First-principles data

1. amorphous In-Zn oxide (In:Zn = 2:1), H atom (neighbours In at 1.91 Å (which has 3 O), Zn at 1.99 Å (4 O), Zn at 2.07 Å (4 O); nearest O at 2.47 and 2.48 Å) at an O vacancy holding one H (charge 0; as H on metal; the missing O was bonded to 3 In; nearest metals In at 2.0 Å, In at 2.0 Å, In at 2.7 Å, In at 3.4 Å and In at 3.5 Å): r2SCAN (remark: not checked against measurements; a learned potential made the glass; it may ionize in a larger cell; this form is never the stable one in HSE06) isotropic hyperfine coupling a_iso(¹H) 54.9 MHz, ¹H hyperfine coupling tensor principal component (smallest in magnitude) 53.7 MHz, second-strongest principal hyperfine coupling to the hydrogen-1 nucleus 54.0 MHz, ¹H HFCC (largest-magnitude principal component) 57.0 MHz
2. surface-bound CHC on the mixed Al/Rh-terminated (110) plane of RhAl, 1.01 nm² cell: RPBE//rev-vdW-DF2 (remark: not checked against measurements) adsorbate formation energy averaged over the layer, 8.9 nm⁻², with chemical potentials set by CH4(g) and H2(g) 4.66 eV, adsorbate formation energy averaged over the layer, 11.9 nm⁻², with chemical potentials set by CH4(g) and H2(g) 5.15 eV